1. Ba$_{2}$Pd$_{6}$ZnSn (#12): r²SCAN calculated band gap with SOC 0.00 eV
2. EuZn (#221): r²SCAN per-atom electron population of the occupied Eu(5d) states 2.1, centre of gravity of the occupied Eu 5d states with respect to the Fermi energy -1.81 eV, per-atom electron population of the occupied Eu(4f) states 6.8, centre of gravity of the occupied Eu 4f states with respect to the Fermi energy -0.47 eV, per-atom electron population of the occupied Zn(3d) states 9.9, centre of gravity of the occupied Zn 3d states with respect to the Fermi energy -7.19 eV